First-principles data

Q: What does HSE06 give for Si substituting for Al in Ag2AlTeSe4 (space group P1) (1 in 4)?
A: The DOS near EF (about ±0.4 eV) is 0.305 states/eV per atom.

Q: What does MVS give for the (001) surface of Sr2FeO3 (space group Immm) (12.4 Å film)?
A: The workfunction is 1.52 eV.

Q: What does r2SCAN give for the (10-10) surface of Cd6S2Se3Te (space group P31m) (19.3 Å film)?
A: The E_surf is 0.36 J m⁻².

Task: estimate the PBEsol result for an In₂STe₂(100) slab (space group Imm2) (6.5 Å slab).
Answer: E_surf 0.40 J m⁻²

Task: estimate the PBEsol result for C substituting for N (site 4 of 4) in ZnAl4GeN6 (space group Cm) (1 in 18).
Answer: cell spin magnetic moment 1 μB and maximum atom-resolved spin moment 0.355 μB

Q: What does HSE06 give for iodine substituting for selenium in TiSe (space group P6̄m2) (sublattice concentration 1/18)?
A: The DOS near EF (about ±0.4 eV) is 0.236 states/eV per atom.

Q: What does HSE06 give for Ba₄N₂HBr (space group R3̄m)?
A: The computed band gap is 2.00 eV.

Task: estimate the HISS result for RuPt8 (space group I4/mmm).
Answer: DOS near EF (about ±0.4 eV) 0.890 states/eV per atom

Task: estimate the r2SCAN result for a neutral Ar interstitial in SrYAgSe3 (space group C2/m) (36-atom cell, from the pure elements).
Answer: formation energy E_f 2.11 eV

Task: estimate the HSE06 result for a WTi₂VO₈(100) slab (space group Cmmm) (9.8 Å slab) (remark: not the ground state).
Answer: total magnetic moment per atom 0.25 Bohr magnetons per atom

Task: estimate the r2SCAN result for the neutral magnesium vacancy in MgHf₂C (space group P6₃/mmc) (32-atom supercell, referenced to the pure elements).
Answer: formation energy E_f 2.08 eV

Task: estimate the N12-SX result for GaAlSeS (space group P3m1).
Answer: computed Eg (direct) 2.980 eV and reciprocal of the direction-averaged inverse hole effective mass 0.585 m0

Task: estimate the PET-OMAD-S (machine-learned potential) result for MgAs₂ (space group Cmce).
Answer: volume per atom 21.2 Å³/atom

Q: What does r2SCAN+D3(BJ) give for Hf2TiSnTe2S6 (space group Pm)?
A: The formation energy from the elements is -1.26 eV per atom.

Task: estimate the PBEsol result for aluminum substituting for germanium in CaAu₂Ge₂ (space group I4/mmm) (sublattice concentration 1/10).
Answer: DOS near EF (about ±0.4 eV) 0.340 states/eV per atom

Task: estimate the HSE06 result for a neutral zirconium antisite on the niobium site in ZrNbN₂ (space group P6₃mc) (32-atom supercell, referenced to the pure elements) (remark: doubtful: it includes the strain energy of another functional's geometry).
Answer: formation energy E_f -1.56 eV

Task: estimate the r2SCAN+D3(BJ)-ATM result for a Fr₂RbLuF₆(110) slab (space group Fm3̄m) (10.2 Å slab).
Answer: ionization potential 6.51 eV

Q: What does SCAN+rVV10 give for a neutral Pt vacancy (site 2 of 4) in Ca2Pt7GaSi3 (space group I-4m2) (26-atom cell, from the pure elements) (remark: doubtful: it includes the strain energy of another functional's geometry)?
A: The formation energy E_f is 2.80 eV.

Task: estimate the PBEsol result for a MgRh₂Si(001) slab (space group Cmcm) (17.5 Å slab).
Answer: workfunction 4.15 eV

Q: What does PBEsol give for Ni substituting for Co in Ru6CoAg (space group P4/mmm) (1 in 4)?
A: The DOS near EF (about ±0.4 eV) is 1.338 states/eV per atom.

Task: estimate the PBEsol result for Cd substituting for Ga (6-fold site) in Ga2GeO5 (space group Pnnm) (1 in 8) (remark: doubtful).
Answer: computed maximum gap around the Fermi energy 1.958 eV

Q: What does LDA give for rhenium substituting for tin in 4H-SnS₂ (space group P6₃mc) (sublattice concentration 1/8)?
A: The computed HOMO-LUMO gap is 0.000 eV.

Task: estimate the BEEF-vdW result for a neutral La vacancy in La2YO3 (space group P-3m1) (24-atom cell).
Answer: DOS near EF (about ±0.4 eV) 0.421 states/eV per atom

Q: What does r2SCAN give for a neutral barium antisite on the lanthanum site in BaLaTe₂ (space group P4/mmm) (32-atom supercell, referenced to the pure elements)?
A: The formation energy E_f is -0.79 eV.